Calculated properties

crystal, system, functional, remark, quadrupole coupling C_Q of ¹⁷O [MHz]
amorphous InGaZnO₄ with a low mass density of 4.75 g cm⁻³, "O atom (bonded to 2 In, 1 Ga and 1 Zn; 2.57 Å from the defect) at interstitial H (charge -1; as H on metal; nearest metals Zn at 1.7 Å, In at 1.8 Å, Zn at 2.9 Å, In at 3.2 Å and Ga at 3.3 Å)", HSE06 on r2SCAN geometries, "such values missed their lab check; a learned potential made the glass; usually not the lowest form at this charge; the sign means little, as η is near 1", 4.04